{"compound": "otherwise H-covered 4H-SiC(000-1) with bilayer steps", "system": "band of the C-H stretch of CH bonded to three Si (one mode per cell) at the reacting site after the step SiH4(g) → SiH3* + H* (at an atom of a step's edge and the lower terrace's nearest (bare Si and bare C); with very narrow terraces), 2.6 nm² cell", "method": "rev-vdW-DF2", "remark": "the product may have lower forms", "average length of the bonds undergoing the stretching vibration [angstrom]": 1.108}
{"compound": "iPrOH adsorbed on bare Co(0001)", "system": "coverage 1.19 × 10¹⁴ cm⁻², molecular state", "method": "r2SCAN+rVV10", "net atoms-in-molecules (Bader) charge on the adsorbate [e]": -0.01, "Φ(with adsorbate) − Φ(without adsorbate) [eV]": -1.12, "absolute Hirshfeld spin moment of the adsorbate [Bohr magnetons]": 0.03}
{"compound": "gaseous Me2CO", "system": "name: acetone", "method": "ωB97M-V//ωB97X-D3(BJ)", "IP_vert [eV]": 9.67, "adiabatic ionisation energy [eV]": 9.54}
{"compound": "RuAl(110) (clean surface)", "system": "Hf atom (in C11H22HfN3; bonded to 3 N and C, and to Ru and Al of the surface) of reacted HfCp(NMe2)3 (split into C11H22HfN3 (on Al and Ru) and H (on Ru)), at a coverage of 1.00/nm²", "method": "RPBE ΔSCF on r2SCAN+rVV10 geometries", "remark": "not checked against measurements; other products may be lower; less sure for a transition metal in a compound", "core-level Hf 4f7/2 binding-energy shift (relative to Hf bonded to 3 N and 5 C in gaseous HfCp(NMe2)3, after adding the adsorbate-free surface's work function) [eV]": -0.54}
{"compound": "Co at the (221)[1-10] Σ9 STGB of fcc Cu", "system": "Cu-site substitution, solute areal density 2.61 nm⁻²", "method": "PBEsol + Landauer transport", "remark": "the same calculation in r2SCAN missed its lab check on pure metals' clean boundaries; the solute hardly binds there; the solute's site lies off the boundary plane; the functionals differ widely on the added resistance; what a magnetic solute adds depends strongly on the functional; may not be converged", "ΔRA relative to the clean boundary [fΩ m²]": 0.243, "specific resistance [fΩ m²]": 0.489, "mean reflection coefficient for electrons [%]": 35.8, "conductance per area from the Landauer formula [×10¹⁵ S/m²]": 0.7322}
{"compound": "the gas-phase reaction Ru(thd)2(CO)2 + H2 → RuH(thd)(CO)2 + Hthd", "system": "thd: 2,2,6,6-tetramethyl-3,5-heptanedionato", "method": "ωB97M-V//PBE0-D3(BJ)", "remark": "not checked against measurements; oxidative addition wasn't searched", "one-step enthalpic barrier at 298 K, measured from the isolated reactants [kJ mol⁻¹]": 154.2, "ΔG‡ (298 K, 1 bar), one step, relative to separated reactants [kJ mol⁻¹]": 185, "ΔG‡ (500 K, 1 bar), one step, relative to separated reactants [kJ mol⁻¹]": 207, "ΔG‡ (700 K, 1 bar), one step, relative to separated reactants [kJ mol⁻¹]": 229}
{"compound": "amorphous Ga2O3 (a-Ga2O3)", "system": "Ga atom (bonded to 5 O at 1.87 to 2.12 Å), defect-free, melt-quenched sample 2", "method": "LAK on r2SCAN geometries", "remark": "such values missed their lab check; a learned potential made the glass", "C_Q(⁷¹Ga) [MHz]": -18.4}
{"compound": "pair of neutral P and Nb atoms in vacuum", "system": "lowest-energy electronic solution found", "method": "scalar-relativistic r2SCAN", "E_HOMO at R = 1.1 Å [eV]": -2.94, "E_HOMO at R = 1.2 Å [eV]": -3.61, "E_HOMO at R = 1.3 Å [eV]": -3.56, "E_HOMO at R = 1.4 Å [eV]": -3.97, "E_HOMO at R = 1.5 Å [eV]": -3.97, "E_HOMO at R = 1.6 Å [eV]": -4.23}
{"compound": "Zr-doped Pca21 HfO2, 25% of cation sites, with (100)-layered dopants occupying adjacent cation planes in sequence", "system": "stress-free Hf24Zr8O64 supercell, uniform ferroelectric switching through the tetragonal phase", "method": "DFT (r2SCAN)", "remark": "the same calculation in r2SCAN+rVV10 missed its lab check; real films switch at far lower fields", "theoretical intrinsic coercivity from the steepest slope of the polarization-reversal path, forward [MV/cm]": 16.9, "intrinsic E_c from the steepest slope of the path (backward) [MV/cm]": 16.7}
{"compound": "clean surface of InGaZnO4 in the amorphous phase", "system": "S atom (in SH; bonded to H, and to 2 Zn of the surface) of reacted H2S (split into SH (on Zn) and H (on O)), at a coverage of 0.86/nm²", "method": "HSE06 ΔSCF on r2SCAN+rVV10 geometries", "remark": "not checked against measurements; one small patch, and a learned potential made the glass; other products may be lower", "ΔE_B(S 2p3/2) relative to S bound to 2 H in H2S(g) [eV]": -1.53}
{"compound": "amorphous In-Ga-Zn oxide (In:Ga:Zn = 1:1:2)", "system": "O atom (bonded to 2 In and 1 Ga at 1.90 to 2.09 Å), defect-free, quenched sample 4", "method": "DFT (r2SCAN)", "remark": "such values missed their lab check; a learned potential made the glass", "NQCC C_Q for ¹⁷O [MHz]": 5.18, "η (EFG)": 0.56}
{"compound": "(101)-oriented α-cristobalite SiO2 with surface concentrations of 2.4 × 10¹⁴ OSi(CH3)3/cm² and 2.4 × 10¹⁴ OH/cm²", "system": "O atom (in a molecule with no bond to the surface; bonded to H and C; accepting an H bond from O, donating an H bond to O) of intact adsorbed iPrOH, at a coverage of 0.61/nm²", "method": "HSE06 ΔSCF on r2SCAN+rVV10 geometries", "remark": "its lab check passed, but had no case like this; one of several forms of this termination", "O 1s XPS binding energy referred to the vacuum level of the surface before adsorption and calibrated to a single measured peak [eV]": 537.45, "XPS chemical shift of O 1s from the substrate component [eV]": 0.22}